| compound | space group | functional | result |
|---|---|---|---|
| BiMnSe3 | #11 | r2SCAN+rVV10 | averaged Bi self-IFC 84 N/m; averaged Mn self-IFC 102 N/m; averaged Se self-IFC 76 N/m |
| Al2GeSe | #122 | r2SCAN meta-GGA | averaged Al self-IFC 137 N/m; averaged Ge self-IFC 182 N/m; averaged Se self-IFC 116 N/m |
| orthorhombic Bi2Se3 | Pnma | r2SCAN+rVV10 | averaged Bi self-IFC 86 N/m; averaged Se self-IFC 82 N/m |
| Mn3Ni20P6 | #225 | r2SCAN meta-GGA | averaged Mn self-IFC 87 N/m; averaged Ni self-IFC 154 N/m; averaged P self-IFC 281 N/m |
| MgMnO(PO4) | Cc | r2SCAN+U | averaged Mg self-IFC 149 N/m; averaged Mn self-IFC 323 N/m; averaged P self-IFC 998 N/m; averaged O self-IFC 322 N/m |
| AlH3 | Cmcm | r2SCAN meta-GGA | averaged Al self-IFC 233 N/m; averaged H self-IFC 93 N/m |
| MgMoF6 | #148 | r2SCAN+U | averaged Mg self-IFC 180 N/m; averaged Mo self-IFC 608 N/m; averaged F self-IFC 127 N/m |
| CuZnP2O7 | #2 | r2SCAN meta-GGA | averaged Cu self-IFC 213 N/m; averaged Zn self-IFC 146 N/m; averaged P self-IFC 999 N/m; averaged O self-IFC 367 N/m |